compound, space group, functional, result
Zr6RuAs2, P-62m, DFT (r2SCAN), occupation n_4d per Zr atom 3.1; centroid of the occupied Zr 4d PDOS (EF = 0) -1.88 eV; occupation n_4d per Ru atom 7.3; centroid of the occupied Ru 4d PDOS (EF = 0) -2.75 eV; occupation n_4s per As atom 1.5; centroid of the occupied As 4s PDOS (EF = 0) -11.65 eV
orthorhombic Sr2ZnP, "Amm2, orthorhombic", r2SCAN+rVV10, occupation n_3d per Zn atom 10; centroid of the occupied Zn 3d PDOS (EF = 0) -7.51 eV; occupation n_3p per P atom 4.9; centroid of the occupied P 3p PDOS (EF = 0) -2.74 eV
hexagonal Zr5CoSb3, "P63/mcm, hexagonal", DFT (r2SCAN), occupation n_5p per Sb atom 3.6; centroid of the occupied Sb 5p PDOS (EF = 0) -3.75 eV
triclinic C20H16Cl2N4O8Pt, "P-1, triclinic", r2SCAN+rVV10, occupation n_2p per C atom 2.8; occupied C 2p band centre relative to the VBM -4.92 eV; occupation n_2p per O atom 4.7; occupied O 2p band centre relative to the VBM -2.85 eV; occupation n_3p per Cl atom 1.4; occupied Cl 3p band centre relative to the VBM -7.41 eV
monoclinic Ti2Mo6Al, "C2/m, monoclinic", DFT (r2SCAN), occupation n_3d per Ti atom 2.8; centroid of the occupied Ti 3d PDOS (EF = 0) -1.75 eV; occupation n_4d per Mo atom 5.3; centroid of the occupied Mo 4d PDOS (EF = 0) -2.39 eV; occupation n_3p per Al atom 2.3; centroid of the occupied Al 3p PDOS (EF = 0) -2.96 eV
Ba2PuO3N, Immm, DFT (r2SCAN), occupation n_2p per O atom 5.0; occupied O 2p band centre relative to the VBM -2.84 eV; occupation n_2p per N atom 3.8; occupied N 2p band centre relative to the VBM -2.31 eV
Co4Ni15Ga, P4/mmm, DFT (r2SCAN), occupation n_3d per Co atom 7.7; centroid of the occupied Co 3d PDOS (EF = 0) -2.90 eV; occupation n_3d per Ni atom 8.8; centroid of the occupied Ni 3d PDOS (EF = 0) -2.41 eV; occupation n_4s per Ga atom 1.3; centroid of the occupied Ga 4s PDOS (EF = 0) -7.73 eV
BaInSn2, Pnma, DFT (r2SCAN), occupation n_5p per Ba atom 6.0; centroid of the occupied Ba 5p PDOS (EF = 0) -14.39 eV; occupation n_5s per In atom 1.4; centroid of the occupied In 5s PDOS (EF = 0) -5.06 eV; occupation n_5p per In atom 2.0; centroid of the occupied In 5p PDOS (EF = 0) -3.18 eV
tetragonal Ba2Pt3AuGa4, "P-4m2, tetragonal", DFT (r2SCAN), occupation n_5p per Ba atom 5.9; centroid of the occupied Ba 5p PDOS (EF = 0) -13.34 eV; occupation n_5d per Pt atom 9.1; centroid of the occupied Pt 5d PDOS (EF = 0) -3.22 eV; occupation n_5d per Au atom 9.6; centroid of the occupied Au 5d PDOS (EF = 0) -5.06 eV
orthorhombic YFeAl3, "Pnma, orthorhombic", DFT (r2SCAN), occupation n_4d per Y atom 2.2; centroid of the occupied Y 4d PDOS (EF = 0) -2.00 eV; occupation n_3d per Fe atom 7.0; centroid of the occupied Fe 3d PDOS (EF = 0) -2.18 eV; occupation n_3p per Al atom 2.2; centroid of the occupied Al 3p PDOS (EF = 0) -3.19 eV
monoclinic Tl2TcI2Br4, "C2/m, monoclinic", r2SCAN+rVV10, occupation n_6s per Tl atom 2.0; occupied Tl 6s band centre relative to the VBM -3.71 eV; occupation n_6p per Tl atom 0.9; occupation n_4d per Tc atom 5.4; occupied Tc 4d band centre relative to the VBM -2.76 eV; occupation n_5p per I atom 5.1
rhombohedral CaCu3Se3, "R-3, rhombohedral", DFT (r2SCAN), occupation n_3d per Cu atom 9.7; centroid of the occupied Cu 3d PDOS (EF = 0) -2.15 eV; occupation n_4p per Se atom 5.0; centroid of the occupied Se 4p PDOS (EF = 0) -3.38 eV
CePt2Al2, P4/nmm, DFT (r2SCAN), occupation n_3p per Al atom 2.1; centroid of the occupied Al 3p PDOS (EF = 0) -3.25 eV
SrIrAl, Pbcm, DFT (r2SCAN), occupation n_5d per Ir atom 8.5; centroid of the occupied Ir 5d PDOS (EF = 0) -2.33 eV; occupation n_3p per Al atom 2.2; centroid of the occupied Al 3p PDOS (EF = 0) -3.23 eV
triclinic CuNi2TeO6, "P1, triclinic", r2SCAN+U, occupation n_3d per Cu atom 9.2; occupied Cu 3d band centre relative to the VBM -3.63 eV; occupation n_3d per Ni atom 8.2; occupied Ni 3d band centre relative to the VBM -2.71 eV; occupation n_5s per Te atom 0.7; occupied Te 5s band centre relative to the VBM -10.22 eV
monoclinic MgSc2Nb3N6, "C2/m, monoclinic", DFT (r2SCAN), occupation n_3d per Sc atom 1.5; centroid of the occupied Sc 3d PDOS (EF = 0) -4.35 eV; occupation n_4d per Nb atom 3.3; centroid of the occupied Nb 4d PDOS (EF = 0) -4.22 eV; occupation n_2p per N atom 4.2; centroid of the occupied N 2p PDOS (EF = 0) -4.92 eV
C14H8Cl3N3O5Pb, P-1, r2SCAN+rVV10, occupation n_2p per O atom 4.6; occupied O 2p band centre relative to the VBM -3.14 eV; occupation n_2p per N atom 3.0; occupied N 2p band centre relative to the VBM -4.94 eV; occupation n_1s per H atom 0.7; occupied H 1s band centre relative to the VBM -5.78 eV
tetragonal MnRh3Zn4, "P4/mmm, tetragonal", DFT (r2SCAN), occupation n_3d per Mn atom 5.7; centroid of the occupied Mn 3d PDOS (EF = 0) -3.30 eV; occupation n_4d per Rh atom 8.7; centroid of the occupied Rh 4d PDOS (EF = 0) -2.09 eV; occupation n_3d per Zn atom 10; centroid of the occupied Zn 3d PDOS (EF = 0) -7.06 eV
rhombohedral MgZr3Ir4, "R-3m, rhombohedral", DFT (r2SCAN), occupation n_4d per Zr atom 3.0; centroid of the occupied Zr 4d PDOS (EF = 0) -3.69 eV; occupation n_5d per Ir atom 8.1; centroid of the occupied Ir 5d PDOS (EF = 0) -3.43 eV
monoclinic Hg2SnS, "P21/m, monoclinic", r2SCAN+rVV10, occupation n_5d per Hg atom 10; centroid of the occupied Hg 5d PDOS (EF = 0) -7.23 eV; occupation n_5s per Sn atom 1.8; centroid of the occupied Sn 5s PDOS (EF = 0) -6.30 eV; occupation n_5p per Sn atom 1.9; occupation n_3p per S atom 4.6
trigonal ordered MnTe0.5Se1.5, "P-3m1, trigonal", r2SCAN+rVV10, occupation n_3d per Mn atom 5.4; centroid of the occupied Mn 3d PDOS (EF = 0) -3.50 eV; occupation n_5s per Te atom 1.9; centroid of the occupied Te 5s PDOS (EF = 0) -11.31 eV; occupation n_5p per Te atom 4.3; centroid of the occupied Te 5p PDOS (EF = 0) -2.82 eV
monoclinic Cs2Y6N2Te7, "C2/m, monoclinic", r2SCAN+rVV10, occupation n_5p per Cs atom 6.0; occupied Cs 5p band centre relative to the VBM -8.79 eV; occupation n_4d per Y atom 1.7; occupied Y 4d band centre relative to the VBM -2.47 eV; occupation n_2p per N atom 4.1; occupied N 2p band centre relative to the VBM -2.20 eV
tetragonal CePt2GaSi, "P4/nmm, tetragonal", DFT (r2SCAN), occupation n_4s per Ga atom 1.1; centroid of the occupied Ga 4s PDOS (EF = 0) -6.69 eV; occupation n_4p per Ga atom 2.1; centroid of the occupied Ga 4p PDOS (EF = 0) -3.24 eV; occupation n_3p per Si atom 2.8; centroid of the occupied Si 3p PDOS (EF = 0) -4.14 eV
orthorhombic TlHg2Br5, "Cmcm, orthorhombic", r2SCAN+rVV10, occupation n_6s per Tl atom 2.0; occupied Tl 6s band centre relative to the VBM -3.51 eV; occupation n_6p per Tl atom 0.8; occupation n_5d per Hg atom 9.9; occupied Hg 5d band centre relative to the VBM -5.79 eV; occupation n_4p per Br atom 5.5